Calculated properties

- CGeV2 (space group P63/mmc): r²SCAN mean atomic volume 11.7 Å³ per atom